Simulation summary

Calculations on Hg3Au2S4 (Pban) with r2SCAN yield a net magnetic moment of 0.0 μB per atom.